First-principles data

Sr2Rh3AgSn4 (space group P-4m2, no. 115) was studied in r2SCAN, where its bandgap calculated with spin–orbit coupling (SOC) equals 0.00 eV.
Ca3MgIn (space group Cmcm, no. 63) was studied in r2SCAN, where its average volume per atom equals 32 Å³ per atom.
Y2Rh6Si (space group Fm-3m, no. 225) was studied in r2SCAN, where its heat of formation equals -0.8 eV atom⁻¹.
Within r2SCAN, YPdAs2 (space group I4/mmm, no. 139) is found to have an imaginary part of the interband dielectric function at 0.5 eV of 109, an imaginary part of the interband dielectric function at 0.75 eV of 53, an imaginary part of the interband dielectric function at 1 eV of 36, an imaginary part of the interband dielectric function at 1.25 eV of 26, an imaginary part of the interband dielectric function at 1.5 eV of 12 and an imaginary part of the interband dielectric function at 2 eV of 11.
Within r2SCAN, CeZn3As3 (space group Ama2, no. 40) is found to have an average volume per atom of 22 Å³ per atom.
Rb2NaDyF6 (space group Fm-3m) was studied in r2SCAN (remark: 4f levels left out), where its E_above_hull equals 0.0 meV/atom and its density equals 4.54 g/cc.
LaFeGa4 (space group Pmma) was studied in r2SCAN, where its stiffness coefficient c44 equals 53.9 GPa, its stiffness coefficient c55 equals 31.6 GPa and its stiffness coefficient c66 equals 67.0 GPa.
MnPaGe2O8 (space group I-4m2, no. 119) was studied in r2SCAN+U, where its ⟨V_Bader⟩(Mn) equals 8.6 Å^3, its ⟨V_Bader⟩(Pa) equals 14.2 Å^3, its ⟨V_Bader⟩(Ge) equals 8.0 Å^3 and its ⟨V_Bader⟩(O) equals 13.5 Å^3.